Computed values

crystal & case & functional & remark & result \\
\hline
gaseous Cu(thd)2 & thd: 2,2,6,6-tetramethyl-3,5-heptanedionato & PBE0-D3(BJ) & - & Cu-L bond length (L bound through O) 1.903 Å; partial charge on the central Cu from IAO population analysis 1.28 e; q(Cu) of the central atom from Bader analysis 1.25 e \\
free-standing ZrO$_{2}$ slab (parent phase: polar orthorhombic Pca21, orientation: (011), cation layers: 8) & polar axis c, with 4 H2O taken up on each face per 38 Å² cell & r2SCAN+rVV10 & not checked against measurements & average metal–oxygen bond distance for O bonded to 3 cations at the positively poled surface 2.09 Å; mean Bader partial charge on oxygen atoms bridging 3 cations at the face toward which the polarization points -1.31 e; average cation–OH bond length for 1-fold coordinated OH on the positive polar surface 2.12 Å; mean Bader charge on OH bonded to 1 cation at the positive polar face -0.70 e; d$_{avg}$(OH–cation) for 2-fold coordination at the positive polar surface 2.19 Å; ⟨q$_{Bader}$⟩ for OH coordinated by 2 cations on the positive polar face -0.72 e \\